Computed values

1. Ta6Re6S23Cl in P1: r2SCAN+D3(BJ) a 7.865 Å, b-axis lattice constant 9.224 Å, c lattice constant 10.39 Å
2. GaAlNAs in Cm, #8, Pb_Ga defect (next to 3 N), 1 in every 9 substituted: HSE06 substitutional energy 2.28 eV